Simulation summary

compound; system; theory; remark; Bader charge on Ir in the ground state [e]; Bader charge on Ir in the core-hole state, including the charge of the hole [e]
O-covered Ir(111) (0.25 ML, fcc sites, 2×2); "surface Ir atom (bonded to O and 9 Ir, and to Mg of the adsorbate; 1.3 Å below the adsorbate-free surface's top heavy atom) beside intact adsorbed MgCp2, coverage 0.98 per nm²"; r2SCAN on r2SCAN+rVV10 geometries; partly dissociated, with a bond stretched by over 18%; -0.09; -0.22